Formula  Case  Theory  Remark  ¹⁷O isotropic hyperfine coupling constant [MHz]  ¹⁷O hyperfine tensor eigenvalue closest to zero [MHz]  Intermediate-magnitude principal value of the ¹⁷O hyperfine tensor [MHz]  ¹⁷O hyperfine principal value (largest in magnitude) [MHz]
amorphous InGaZnO₄  O atom (neighbours Ga at 1.84 Å (which has 4 O), In at 2.09 Å (5 O), In at 2.13 Å (4 O); 2.38 Å from the defect) at an O vacancy (charge +1; the missing O was bonded to 2 In, 1 Ga and 1 Zn; nearest metals In at 1.8 Å, In at 2.1 Å, Ga at 2.1 Å, Zn at 2.7 Å and In at 3.1 Å)  HSE06 on r2SCAN geometries  not checked against measurements; a learned potential made the glass  -70.0  -54.0  -54.0  -101